Computed values

We ran r2SCAN ΔSCF on the Oᵢ–P_Si center in α-quartz SiO₂ (charge +1, atom: O with 1 O at 1.47 Å and 1 P at 1.58 Å, part of the defect) (remark: such values missed their lab check) and found that its initial-state contribution to the O 1s core-level shift relative to the perfect crystal is 3.91 eV.
We ran r2SCAN ΔSCF on r2SCAN+rVV10 geometries on an O atom (bonded to Mo, and to Al of the surface) of intact adsorbed MoOCl4 on clean α-Al₂O₃(0001) surface (adsorbed at an areal density of 0.73/nm²) (remark: its lab check passed, but had no case like this; partly dissociated, with a bond stretched by over 18%; a bond of the surface opens) and found that its O 1s initial-state shift vs. the substrate line is 3.47 eV.
We ran PBEsol ΔSCF on HSE06 geometries on an O atom (bonded to 3 Hf at 2.05 to 2.29 Å; 2.8 Å from the defect's centre; 1.7 Å into the amorphous HfO2 from the interface) at Ti on Hf's site (charge -3; spin moment 1 μB; at the interface) in a stack of amorphous HfO₂ film on amorphous SiO₂ (remark: atoms' shifts narrowly missed their lab check; one small model of the interface; includes a wider rearrangement of the stack; atoms move off their sites) and found that its initial-state part of the defect-induced O 1s BE shift (same atom, with vs. without the defect) is -1.10 eV and its final-state contribution to the O 1s core-level shift relative to the same atom without the defect is -0.77 eV.
When a surface O atom (bonded to 3 Zn, and to N of the adsorbate; 1.7 Å below the adsorbate-free surface's top heavy atom) beside reacted NF3 (split into NO (with O from the slab, on O), F (on In and Zn) and 2 × F (on Ga)) on bare a-InGaZnO₄ surface (adsorbed at an areal density of 0.86/nm²) is calculated with r2SCAN ΔSCF on r2SCAN+rVV10 geometries (remark: its lab check passed, but had no case like this; one small patch, and a learned potential made the glass; other products may be lower), the O 1s initial-state shift vs. the substrate line is 1.60 eV.
We ran r2SCAN ΔSCF on r2SCAN+rVV10 geometries on an O atom (bonded to Mo) of intact adsorbed MoOCl4 on a-HfO₂ with OH coverage of 6.7 nm⁻² (adsorbed at an areal density of 0.84/nm²) (remark: its lab check passed, but had no case like this; one small patch, and a learned potential made the glass; at best metastable, as a reacted form is lower; a bond of the surface opens) and found that its O 1s initial-state shift vs. the substrate line is 2.56 eV.
We ran r2SCAN ΔSCF on r2SCAN+rVV10 geometries on an O atom (bonded to H and C; donating an H bond to O) of intact adsorbed acetylacetone (enol) on clean InP(110) surface (adsorbed at an areal density of 0.68/nm²) (remark: not checked against measurements) and found that its initial-state part of the O 1s shift (relative to O bonded to H and C in gaseous Hacac) is 1.64 eV.
When a surface O atom (bonded to H and 3 Mg, and to O of the adsorbate; donating 2 H bonds to O; 0.2 Å above the adsorbate-free surface's top heavy atom) beside adsorbed atomic O on hydroxyl-terminated MgO(111) with 13.1 bridging OH groups per square nanometer (adsorbed at an areal density of 1.09/nm²) is calculated with r2SCAN ΔSCF on r2SCAN+rVV10 geometries (remark: at best metastable, as a reacted form is lower), the O 1s initial-state shift vs. the substrate line is 3.89 eV.
When an O atom (bonded to Ru, and to Si of the surface) of intact adsorbed RuO4 on amorphous Si3N4 with 4.3 NH2 and 4.3 NH per nm² (coverage 0.86 per nm²) is calculated with r2SCAN ΔSCF on r2SCAN+rVV10 geometries (remark: not checked against measurements; one small patch, and a learned potential made the glass; the surface is metastable, as it has a lower form; a bond of the surface opens), the initial-state part of BE(O 1s) − BE(1s of Ru-bonded O in RuO₄ gas) is -3.46 eV.
When an O atom (bonded to 2 Si at 1.63 to 1.66 Å with an angle of 130°; 3.4 Å from the defect's centre; 0.8 Å into the amorphous SiO2 from the interface) at a Si dangling bond (backed by two Si and one Ge) (charge 0; spin moment 1 μB; 0.8 Å into the Si0.5Ge0.5 from the interface) in a stack of Si₀.₅Ge₀.₅(001)/SiO₂ heterostructure with the Si₀.₅Ge₀.₅ epitaxially strained to Si is calculated with PBEsol ΔSCF on HSE06 geometries (remark: atoms' shifts narrowly missed their lab check; one small model of the interface; the alloy is an ordered stand-in), the initial-state (IS) core-level shift ΔEIS of O 1s, with the mean binding energy inside the defect-free amorphous SiO₂ taken as zero is -0.07 eV and the core-hole screening part of the oxygen 1s XPS peak shift from the mean position inside the defect-free amorphous SiO₂ layer is -1.12 eV.
When an O atom (bonded to Ru; one of 2 alike) of intact adsorbed RuO4 on H-terminated Si(111) (one H per top-layer Si atom) (adsorbed at an areal density of 0.87/nm²) is calculated with r2SCAN ΔSCF on r2SCAN+rVV10 geometries (remark: not checked against measurements; at best metastable, as a reacted form is lower; a bond of the surface opens), the initial-state part of BE(O 1s) − BE(1s of Ru-bonded O in RuO₄ gas) is -1.05 eV.
When an O atom (bonded to 2 Si at 1.61 to 1.62 Å with an angle of 122°; 3.3 Å from the defect's centre; 0.5 Å into the amorphous SiO2 from the interface) at a Si dangling bond (backed by three Si, a centre of the Pb family) (charge 0; spin moment 1 μB; 2.2 Å into the Si from the interface) in a stack of SiO2 on Si(110) (model 2) is calculated with PBEsol ΔSCF on HSE06 geometries (remark: atoms' shifts narrowly missed their lab check; one small model of the interface), the initial-state (IS) core-level shift ΔEIS of O 1s, with the mean binding energy inside the defect-free amorphous SiO₂ taken as zero is -0.16 eV and the core-hole screening part of the oxygen 1s XPS peak shift from the mean position inside the defect-free amorphous SiO₂ layer is -0.91 eV.
When an O atom (bonded to 1 H at 0.97 Å, 1 Ga at 1.84 Å and 1 In at 2.19 Å; bonded to the added H; 2.3 Å into the amorphous InGa3Zn2O8 from the interface) at C on O's site with added H (charge +4; spin moment 1 μB; 1.0 Å into the amorphous InGa3Zn2O8 from the interface) in a stack of amorphous HfO₂ film on amorphous InGa₃Zn₂O₈ is calculated with PBEsol ΔSCF on HSE06 geometries (remark: atoms' shifts narrowly missed their lab check; one small model of the interface; includes a wider rearrangement of the stack; atoms move off their sites; a lower structure may be missing), the initial-state (IS) core-level shift ΔEIS of O 1s, with the mean binding energy inside the defect-free amorphous InGa₃Zn₂O₈ taken as zero is 1.25 eV and the core-hole screening part of the oxygen 1s XPS peak shift from the mean position inside the defect-free amorphous InGa₃Zn₂O₈ layer is 0.79 eV.
When an O atom (bonded to C and Si, and to Rh of the surface; one of 3 alike) of intact adsorbed Si(OEt)4 on adsorbate-free Rh (111) facet (adsorbed at an areal density of 1.01/nm²) is calculated with r2SCAN ΔSCF on r2SCAN+rVV10 geometries (remark: not checked against measurements), the initial-state part of the O 1s shift (relative to O bonded to C and Si in gaseous Si(OEt)4, after adding the adsorbate-free surface's work function) is 2.76 eV.
When an O atom (bonded to C; 5.3 Å above the adsorbate-free surface's top heavy atom) of intact adsorbed Mo(CO)6 on clean TiN(100) surface (adsorbed at an areal density of 0.86/nm²) is calculated with r2SCAN ΔSCF on r2SCAN+rVV10 geometries (remark: not checked against measurements), the initial-state part of the O 1s shift (relative to O bonded to C in gaseous hexacarbonylmolybdenum, after adding the adsorbate-free surface's work function) is -1.04 eV.
We ran r2SCAN ΔSCF on r2SCAN+rVV10 geometries on a surface O atom (bonded to H, and to Cl of the adsorbate; donating an H bond to O; 1.2 Å above the adsorbate-free surface's top heavy atom) beside reacted Cl2 (split into Cl (on Zr) and ClHO (with OH from the slab, on Zr)) on hydroxylated m-ZrO₂(1̄11) slab with 4.5 bridge-bonded OH per nm² of surface (adsorbed at an areal density of 0.75/nm²) (remark: its lab check passed, but had no case like this; other products may be lower) and found that its O 1s initial-state shift vs. the substrate line is 1.99 eV.